perfect crystal of hcp Ru, pulled normal to (11-21) at 0 K with the lateral lattice held and no shear, in its smallest cell, which allows no slip by DFT (r2SCAN) => mean lateral stress (at the highest normal stress, tension positive) 26.3 GPa
hydroxylated m-HfO2(-111) termination (per nm²: 2.3 terminal OH, 2.3 μ-OH, 2.3 H2O), Ti atom (in C9H21O3Ti; bonded to 3 O, and to 3 O of the surface) of the adsorbed product of the step O-H* + Ti(OiPr)4 → O-Ti(OiPr)3* + iPrOH, coverage 0.76 per nm² by r2SCAN on r2SCAN+rVV10 geometries (remark: the product may have lower forms) => Bader charge of Ti (ground state) 2.29 e, Bader charge of Ti (with the core hole, counting its charge) 2.06 e, adsorbate's gain of Bader electrons with the core hole (which overstates the charge transfer) 0.48
single N atom inserted into amorphous Al60Ti40, mean over cells by DFT (r2SCAN) (remark: not checked against measurements; a learned potential made the glass) => zero-point correction to the solution energy at the most stable site (from N2 gas) 0.01 eV, zero-point correction to the activation energy of permeation (from N2 gas) -0.01 eV, zero-point correction to the activation energy of diffusion -0.02 eV
Si (space group Fd-3m), Se substituting for Si at an undissociated screw dislocation, Burgers vector 1/2⟨110⟩, line along ⟨110⟩, core structure: glide set, reconstructed with a double period, one defect per 15.4 Å of line by HSE06 on r2SCAN geometries (remark: not checked against measurements) => most stable charge state (at the core, Fermi level at mid-gap) 1 e, most stable charge state (in the bulk, Fermi level at mid-gap) 1 e, transition level above the bulk valence band (+1/0, at the core) 0.61 eV, transition level above the bulk valence band (+2/+1, in the bulk) 0.56 eV, transition level above the bulk valence band (+1/0, in the bulk) 0.92 eV
α-TeO2 (space group P41212), Gd on Te's site by r2SCAN with HSE06 band edges (remark: a further charge may be stable; this method missed its lab check) => highest stable charge 2 e, lowest stable charge -1 e
amorphous In-Ga-Zn oxide (In:Ga:Zn = 4:1:1), Zn atom (bonded to 5 O; 3.37 Å from the defect) at interstitial H (charge +1; as a hydroxyl; nearest metals Zn at 2.5 Å, In at 2.6 Å, In at 2.6 Å, In at 3.3 Å and Zn at 3.4 Å) by DFT (r2SCAN) (remark: such values missed their lab check; a learned potential made the glass; the sign means little, as η is near 1) => quadrupole coupling C_Q of ⁶⁷Zn 6.3 MHz, field-gradient asymmetry η 0.97
Q³ α-cristobalite SiO2(101) surface (4.9 SiOH nm⁻²), band of the bend of OH bonded to Hf and Si (one mode per cell) at the reacting site before the step O-HfCl3* + tBuOH → O-HfCl2(OtBu)* + HCl (earlier: HfCl4 binds at O-H and loses Cl as HCl), 1.6 nm² cell by rev-vdW-DF2 (remark: such values missed their lab check in r2SCAN+rVV10) => harmonic wavenumber 1118 cm-1
indium gallium oxide (amorphous, 1 In per 2 Ga), In atom (bonded to 6 O at 2.11 to 2.47 Å), defect-free, quenched sample 5 by HSE06 on r2SCAN geometries (remark: such values missed their lab check, which had only other elements; a learned potential made the glass) => quadrupole coupling C_Q of ¹¹⁵In 295 MHz
amorphous In-Ga-Zn oxide (In:Ga:Zn = 2:1:3), In atom (bonded to 6 O at 2.07 to 2.49 Å), defect-free, quenched sample 6 by HSE06 on r2SCAN geometries (remark: such values missed their lab check, which had only other elements; a learned potential made the glass) => quadrupole coupling C_Q of ¹¹⁵In -223 MHz
indium gallium oxide (amorphous, 2 In per 1 Ga), O atom (bonded to 3 In; 2.89 Å from the defect) at interstitial H (charge -1; as H on metal; nearest metals In at 1.7 Å, In at 2.7 Å, In at 2.9 Å, In at 3.3 Å and In at 3.4 Å) by HSE06 on r2SCAN geometries (remark: such values missed their lab check; a learned potential made the glass; usually not the lowest form at this charge; includes a lasting rearrangement of the glass) => quadrupole coupling C_Q of ¹⁷O 4.93 MHz
a 4-atom Ag cluster on bare RuAl(110), lowest form found, unreacted with the surface by DFT-PBEsol (remark: the same calculation in r2SCAN+rVV10 missed its lab check) => binding energy per atom against isolated adatoms (positive if bound) 0.24 eV, energy to detach one atom as an isolated adatom 0.42 eV, energy per atom relative to the bulk metal 0.06 eV, binding energy per atom against free atoms (positive if bound) 3.03 eV, energy to split into adsorbed clusters of 2 and 2 atoms 0.43 eV
Co(775) surface (space group Fm-3m), unreconstructed, vicinal to (111) by RPBE on rescaled PBEsol geometries (remark: not checked against measurements) => surface energy 1.99 J/m2; vs lab value: Co (Fm-3m): mean surface energy = 1.95 J/m² (solid at melting point)
commensurately strained Al0.25Ga0.75N on (0001) GaN, Al atom (bonded to 3 N at 1.85 to 1.86 Å; 2.0 Å from the defect's centre; 3.5 Å into the Al0.25Ga0.75N from the interface at the N face (000-1) of GaN) at an N vacancy (charge +1; 4.1 Å into the Al0.25Ga0.75N from the interface at the N face (000-1) of GaN) in a stack by HSE06 ΔSCF (remark: atoms' shifts narrowly missed their lab check; one small model of the interface; the alloy is an ordered stand-in; the frozen core made Al's shifts 12% off in test molecules) => core-level Al 2p binding-energy shift (relative to the same atom without the defect) 0.82 eV
(0001)-oriented β-Si3N4 with 6.0 NH2 and 6.0 NH surface species per nm², band of the antisymmetric C-H stretch of CH2 bonded to C and N (mixed with the C-H stretch of CH3 bonded to N; one mode per cell) at the reacting site before the step N-Hf(NH2)(NEtMe)2* + NH3 → N-Hf(NH2)2(NEtMe)* + HNEtMe (earlier: Hf(NEtMe)4 binds at N-H and loses NEtMe as HNEtMe, then NH3 replaces the grafted group's NEtMe with NH2, releasing HNEtMe), 1.5 nm² cell by rev-vdW-DF2 (remark: not checked against measurements) => infrared intensity (per cell, field normal to the surface) 25 km/mol
the reaction Cu(P(CH3)3)(Cp)* → Cu(P(CH3)3)* + (Cp)* on Al-terminated θ-CuAl2(001) precovered with 16.4 H per nm², 1.83 nm² cell by r2SCAN+rVV10//rev-vdW-DF2 (remark: the same calculation in rev-vdW-DF2 missed its lab check on clean surfaces' barriers; the saddle has no imaginary mode on a rigid slab; the surface itself rearranges; may include a further rebuilding of the surface) => energy of the transition state less that on the clean surface, both relative to the gas 0.86 eV
rock-salt MgO, vacancy–titanium complex (VMg–TiMg), charge -2, spin 1, about C2v symmetry, nucleus: Ti with 6 O at 2.09 to 2.21 Å, part of the defect and with the most spin by hybrid DFT (HSE06) (remark: transition-metal guests' couplings missed their lab check; the orbital term is left out, and may be large) => axial ⁴⁷Ti hyperfine coupling b (A∥ = a + 2b) -7.58 MHz
zinc-blende ZnS (space group F-43m), Ru migration by the interstitial mechanism, path: the lowest for long-range travel, charge 0 by hybrid DFT (HSE06) (remark: not checked against measurements) => migration barrier 0.62 eV, migration volume (positive if pressure raises the barrier) 9.0 Å³, slope of the migration barrier with tensile biaxial strain in the (001) plane (minimum over orientations) -47 meV/%, slope of the migration barrier with tensile biaxial strain in the (001) plane (maximum over orientations) -10 meV/%, slope of the migration barrier with tensile strain under uniaxial stress along [110] (minimum over orientations) -47 meV/%, slope of the migration barrier with tensile strain under uniaxial stress along [110] (maximum over orientations) 8 meV/%
the gas-phase abstraction TiCpCl3 + SiCl3 → TiCpCl2 + SiCl4 by transition-state theory with Eckart tunneling on PW6B95-D3(BJ)//ωB97X-D3(BJ) (remark: not checked against measurements; overstated, as the saddle lies below the reactants) => log10 of the rate constant in cm³ molecule⁻¹ s⁻¹ (100 °C, high-pressure limit) -13.3, log10 of the rate constant in cm³ molecule⁻¹ s⁻¹ (200 °C, high-pressure limit) -14.0, log10 of the rate constant in cm³ molecule⁻¹ s⁻¹ (300 °C, high-pressure limit) -14.5, log10 of the rate constant in cm³ molecule⁻¹ s⁻¹ (400 °C, high-pressure limit) -14.8
amorphous Nb2O5, reaction Nb-O + H2 → Nb-H + H-O of one molecule with one Nb-O bond, at one 2 Å bond picked as typical, with the attacked Nb bonded to 6 O, and the leaving O to 2 Nb at an angle of 163° to the bond, before the molecule comes by r2SCAN+rVV10 (remark: a learned potential made the glass) => Bader charge of the attacked Nb 2.87 e, Bader charge of the leaving O -1.13 e
zircon-type O4SiZr, molybdenum interstitial defect (Mo_i) by r2SCAN with HSE06 band edges (remark: a lower state may be missing; an unsure finite-size correction; such peaks were too low in GaN) => emission peak if radiative (electron capture at charge +3) 2.64 eV
antipolar o-phase of ZrO2 with space group P 2_1/b 2_1/c 2_1/a (Pbca), clamped to the polar phase's (101) plane at -1% biaxial strain, in its own lowest orientation by DFT-PBEsol (remark: not checked against measurements) => shortest edge of the pseudocubic cell 5.000 Å, middle edge of the pseudocubic cell 5.062 Å, longest edge of the pseudocubic cell 5.242 Å
a Si dangling bond (backed by three N) near the interface of Si3N4 on the polar faces of Al0.25Ga0.75N, 1.0 Å into the amorphous Si3N4 from interface 2, the N face, (000-1), of Al0.25Ga0.75N against Si3N4, total charge 0, reaction: Si-H + HF → Si-F + H2 by hybrid DFT (HSE06) (remark: one path at one site in one model; not checked against measurements) => energy of the initial state relative to the neutral passivated site alone and HF in the gas -0.28 eV, energy of the transition state relative to the neutral passivated site alone and HF in the gas 1.67 eV, energy of the final state relative to the neutral passivated site alone and HF in the gas -0.09 eV, reaction energy from separated reactants to separated products -1.23 eV
metal-ferroelectric-metal stack of (001)-oriented Pca2_1 Hf0.5Zr0.5O2 and Si-terminated CoSi2(001) at zero bias, 8 cation planes thick, ordered alloy, fluorite-type CoSi2 strained to fit the film, abrupt single-domain model, polarization counted from cubic fluorite, with 1/2 O removed for each outermost cation at its top interface, polarized away from the top interface by LDA on r2SCAN+rVV10 geometries (remark: not checked against measurements; the electrode is strained by up to 5.1%; includes any change in the interface's reconstruction) => energy change from the stoichiometric interface (relative to O2 at 0 K, uncorrected) 4.68 eV per O removed
a free-standing (101) film of 6 cation layers cut from tetragonal (P42/nmc) HfO2, indexed on a 3.6 × 3.6 × 5.2 Å cell, with 2 H2O taken up on each face, doped with 2 Y for Hf and 1 O vacancy per 45 Å² cell, dopants in the middle layers by r2SCAN+rVV10 (remark: not checked against measurements; the doped film is only metastable) => solution energy (taking up bixbyite Y2O3 and giving off monoclinic HfO2) -0.381 eV per Y